Calculations on B₉MgN in R3̄m with r2SCAN yield an E_form of -0.43 eV/atom. With r²SCAN+rVV10, we obtain for ordered GeTe₀.₅Se₀.₅ in Pm an E_form of -0.10 eV/atom. With r²SCAN+U, we obtain for IrVO₅ (iridium vanadium oxide) in Pnma an E_form of -1.52 eV/atom. With r2SCAN, we obtain for Zr₅TiN₆ (zirconium titanium nitride) in C2/m an E_form of -1.91 eV/atom. Calculations on HfVI₆ (hafnium vanadium iodide) in P3̄1m with r²SCAN+D4 yield an E_form of -0.99 eV/atom. With r2SCAN, we obtain for strontium iodide (SrI₂) in Pnma an E_form of -1.96 eV/atom. In the lab, SrI2 (Pbca) shows a formation enthalpy of -136.1 kcal/mol (298 K). Calculations on CsCu2I3 in Cmcm with r²SCAN+rVV10 yield an E_form of -0.73 eV/atom. Calculations on BiMn₂O₅ (bismuth manganese oxide) in Pbam with HSE06 yield an E_form of -1.61 eV/atom.